Computed values

| Formula | Symmetry | System | Theory | Remark | Result |
|---|---|---|---|---|---|
| Ti5MoCo4 | P4/mmm, tetragonal | neutral titanium vacancy (site 1 of 3), 40-atom supercell | r2SCAN+rVV10 | - | density of electronic states g(E) within roughly 0.4 eV on either side of the Fermi level 0.906 states/eV per atom |
| Ni2PtF8(001) | C2/m, monoclinic | d_slab = 4.2 Å | HSE06 | not the ground state | magnetization M 0.36 Bohr magnetons per atom |
| V5Ru2Fe | I4/mmm, tetragonal | - | HSE06 | - | calculated energy band gap 0.00 eV |
| Co4Pt3Ni(010) | Immm, orthorhombic | d_slab = 7.5 Å | HISS | - | calculated energy band gap 0.00 eV |
| In3Ga4AlSb8 | Pm | - | r²SCAN | - | length of lattice vector a 7.726 angstrom; unit cell dimension b 4.449 angstrom; lattice constant c 14.76 angstrom |
| YZn2Al2 | Fmmm, orthorhombic | - | MACE-MPA-0 (machine-learned potential) | - | average volume per atom 18.6 Å³/atom |
| fluorite-type CoSi2 | - | rhodium dopant on a silicon site, 1 of 16 replaced | r2SCAN+SOC | - | substitution energy 0.69 eV |
| VPtS2Se2 | C2/m, monoclinic | - | HSE06+D3(BJ) | - | highest spin moment of any atom 1.344 Bohr magnetons |
| Hf4Zr4C7N | Cm, monoclinic | neutral hafnium vacancy (site 3 of 4), 48-atom supercell | BEEF-vdW | - | density of electronic states g(E) within roughly 0.4 eV on either side of the Fermi level 0.282 states/eV per atom |
| Ga2PAs | P21/m | (010) surface, 9.8 Å film | MS-B86bl | - | EA 3.99 eV |
| Cd2HgS3 | P3m1, trigonal | - | PBEsol+D3(BJ) | - | formation enthalpy -0.57 eV atom⁻¹ |
| HfTi2Sb | Cmcm | (001) surface, 7.8 Å film | MS1 | doubtful: it includes the strain energy of another functional's geometry | surface formation energy 1.88 J/m² |
| KGeTe3 | P-1 | (001) surface, 6.5 Å film | HSEsol+SOC | - | ionization potential 3.90 eV |
| FePt2Au(11-20) | R-3m, rhombohedral | d_slab = 6.9 Å | HSE12s | - | magnetization M 1.04 Bohr magnetons per atom |
| SrPt2ZnGe | I-4m2 | - | PET-OMAD-S (machine-learned potential) | - | lowest Γ-point phonon frequency excluding acoustic modes (imaginary reported as negative) 69.54 cm⁻¹ |
| ordered Li2Ba0.5Sr0.5O2 | C2/m, monoclinic | - | WC | doubtful: it includes the strain energy of another functional's geometry | formation enthalpy -2.07 eV atom⁻¹ |
| BaLaS2F | P4/nmm | (100) surface, 4.2 Å film | HSEsol | - | calculated direct band gap 3.220 eV |
| AlBP2(100) | Pmn21, orthorhombic | d_slab = 5.2 Å | HISS | - | EA 4.63 eV |
| CaNi3Sb2 | C2/m, monoclinic | - | r²SCAN | - | density of electronic states g(E) within roughly 0.4 eV on either side of the Fermi level 0.712 states/eV per atom |
| Tl2HgSiSe4(100) | I-42m, tetragonal | d_slab = 11.9 Å | r²SCAN | - | EA 4.25 eV |
| Mg3La3IrPd2(10-10) | P-62m, hexagonal | d_slab = 19.4 Å | GGA-PBEsol | - | surface formation energy 1.03 J/m² |
| BaLa4 | I4/mmm | (101) surface, 3.7 Å film | PET-OMat-S (machine-learned potential) | - | surface formation energy 0.62 J/m² |
| BaMgGe | Pnma, orthorhombic | - | r²SCAN | - | G_Hill 20.17 GPa; Young's modulus E in the Hill approximation 49.84 GPa; Hill-averaged Poisson ratio 0.235; longitudinal sound speed in the polycrystalline material 3.574 km s⁻¹; transverse wave speed cT in a polycrystalline solid 2.102 km s⁻¹; Debye characteristic temperature from elastic data 227.3 K |
| ordered Zn2Sn0.5Ge0.5O4 | I-4m2, tetragonal | bismuth dopant on a zinc site, 1 of 8 replaced | GGA-PBEsol | - | length of lattice vector a 6.061 angstrom; lattice constant c 9.025 angstrom; average nearest-neighbor distance at the 6-coordinate dopant site 2.316 angstrom; volume change per atom 7.659 % |
| Ba2PtCuSb2 | P-6m2, hexagonal | neutral carbon interstitial, 24-atom supercell | r2SCAN+SOC | - | density of electronic states g(E) within roughly 0.4 eV on either side of the Fermi level 0.315 states/eV per atom |
| LaInF6 | Fm-3m, cubic | neutral hydrogen interstitial, 32-atom supercell | LDA | doubtful: differences from other cells or methods may come from unequal k-meshes, smearings or other settings | highest spin moment of any atom 0.352 Bohr magnetons |
| In3Ga6As8Te | Cm, monoclinic | middle pair | GGA-PBEsol | doubtful | energy of the pair relative to the two isolated defects 0.260 eV |
| WZn6 | Fm-3m, cubic | tantalum dopant on a tungsten site, 1 of 4 replaced | GGA-PBEsol | - | density of electronic states g(E) within roughly 0.4 eV on either side of the Fermi level 0.582 states/eV per atom |
| WTiO4 | P21, monoclinic | neutral titanium vacancy, 24-site supercell, all Δμ = 0 relative to the elemental phases | r²SCAN | - | ΔEf 4.35 eV |
| SrCuMnSe3 | Cmcm, orthorhombic | neutral selenium vacancy (3-fold site), 36-atom supercell | r²SCAN | - | density of electronic states g(E) within roughly 0.4 eV on either side of the Fermi level 0.381 states/eV per atom; spin polarization P close to the Fermi level 73.98 %; total magnetization of the cell 26.03 Bohr magnetons; highest spin moment of any atom 4.377 Bohr magnetons |
| PdTl2Br5Cl | I4mm, tetragonal | - | r²SCAN | - | conduction-band effective mass 0.44 m_e |
| cubic Laves phase TaCr2 | - | niobium dopant on a chromium site, 1 of 16 replaced | GGA-PBEsol | - | substitution energy 0.72 eV |